Simulation summary

At the TASK on r2SCAN geometries level, 3C-SiC (F-43m) with In on 6.25% of the C sites (3.0×10²¹ cm⁻³) (periodic array of neutral dopants, at the undoped r2SCAN lattice, no spin-orbit coupling) (remark: not checked against measurements; the valence band edge is ill-defined) shows a theoretical mean energy of the In p level in the gap (above the valence band edge) of 1.49 eV, a theoretical bottom of the In p level in the gap (above the valence band edge) of 0.99 eV, a theoretical top of the In p level in the gap (above the valence band edge) of 1.97 eV, an occupation of the In p level between the VBM and CBM of 85 % and a share on In of the In p level in the gap of 32 %.